DFT results

## Cl absorbed interstitially just beneath the IrAl(110) surface with Al/Ir termination, Cl: 2.0 at./nm², strongest-binding site 2.15–4.3 Å deep
rev-vdW-DF2 results
remark: a whole plane shifted sideways, so it may depend on the slab's size
lowest of three vibrational eigenfrequencies with only the Cl atom free to move: 321 1/cm
frequency ν of the second stiffest of the three localized Cl modes with the host held fixed: 323 1/cm
frozen-host frequency of the hardest of the three vibrational modes of the chlorine atom: 465 1/cm